Simulation summary

triclinic Tl3MoO4(HTeO3)·2H2O (#1); HSE06 hybrid DFT; calculated energy gap: 4.0 eV
rocksalt thallium bromide (#225); HSE06 hybrid DFT; calculated energy gap: 2.7 eV; vs experimental value: TlBr (CsCl type, Pm-3m): band gap = 2.68 eV (indirect)
cubic BiCa3Cl3 (#221); HSE06 hybrid DFT; calculated energy gap: 2.6 eV
monoclinic Lu2SrPo4 (#10); r2SCAN+rVV10; calculated energy gap: 0.8 eV
BaSiS3 (P-1); r2SCAN meta-GGA; calculated energy gap: 3.6 eV
In2Si2O7 (C2/m); HSE06 hybrid DFT; calculated energy gap: 4.8 eV
cubic Sc2CdSe4 (#227); HSE06 hybrid DFT; calculated energy gap: 1.4 eV
La7RuPt2 (Cmc21); DFT (PBEsol); calculated energy gap: 0.0 eV
Pb2CdWO6 (R-3), no spin; HSE06 hybrid DFT; calculated energy gap: 3.5 eV
Cs2BIBr6 (C2/c); HSE06 hybrid DFT; calculated energy gap: 3.6 eV
SrCuTeF (P4/nmm); HSE06 hybrid DFT; calculated energy gap: 2.5 eV
orthorhombic AgNa2As (#63); HSE06 hybrid DFT; calculated energy gap: 1.2 eV
orthorhombic SiCl2 (silicon dichloride) (#63); r2SCAN+D4; calculated energy gap: 2.3 eV
ZnRe2O8 (P-3m1); HSE06 hybrid DFT; calculated energy gap: 5.7 eV
Pb3As2 (R-3m); r2SCAN+rVV10; calculated energy gap: 0.0 eV
trigonal Ta2BSe2 (#164); optB86b-vdW; calculated energy gap: 0.0 eV